Computed values

Cd adatom on suspended graphene with a double vacancy in which 4 of the edge carbons are substituted by N, at the top of the penetration barrier | r²SCAN+rVV10 | absolute out-of-plane displacement from the sheet mid-plane 0.00 angstrom | net atomic charge of Cd from Bader analysis 1.20 e | Hirshfeld magnetic moment of Cd 0.00 Bohr magnetons | total spin moment M_tot 0 Bohr magnetons | shortest Cd-N distance 2.06 angstrom | energy penalty for distorting the sheet 1.09 eV
one Pt atom on free-standing single-layer 1H-MoS2 with 2 S vacancies at nearest separation across the two faces, at +6% (tensile) biaxial strain, as adsorbed | r²SCAN+rVV10 (remark: this method missed its lab check) | absolute out-of-plane displacement from the sheet mid-plane 0.47 angstrom
one Pt adatom on free-standing monolayer h-BN with a tetravacancy (one N and its three neighbours removed) whose 6 rim atoms each hold one H, as adsorbed | r²SCAN+rVV10 (remark: this method missed its lab check) | absolute out-of-plane displacement from the sheet mid-plane 2.00 angstrom
single sodium adatom on suspended monolayer HfS2 (1T polytype) without defects, at the top of the penetration barrier | r²SCAN+rVV10 | absolute out-of-plane displacement from the sheet mid-plane 0.00 angstrom | net atomic charge of Na from Bader analysis 0.80 e | shortest Na-S distance 2.61 angstrom | shortest Na-Hf distance 2.62 angstrom | energy penalty for distorting the sheet 3.52 eV
one Cu atom on free-standing monolayer 1H-MoSe2 with two Se vacancies, one in each face and as close as they can be, where it lands | r²SCAN+rVV10 (remark: this method missed its lab check) | absolute out-of-plane displacement from the sheet mid-plane 1.94 angstrom
one Al atom on free-standing monolayer 1H-MoSe2 with one Mo vacancy, where it lands | r²SCAN+rVV10 (remark: this method missed its lab check) | absolute out-of-plane displacement from the sheet mid-plane 0.00 angstrom
single potassium adatom on suspended monolayer HfSe2 (1T polytype) without defects, as adsorbed | r²SCAN+rVV10 (remark: this method missed its lab check) | absolute out-of-plane displacement from the sheet mid-plane 3.87 angstrom
one Zn atom on defect-free freestanding single-layer 1H-MoTe2, as adsorbed | r²SCAN+rVV10 (remark: this method missed its lab check) | absolute out-of-plane displacement from the sheet mid-plane 4.54 angstrom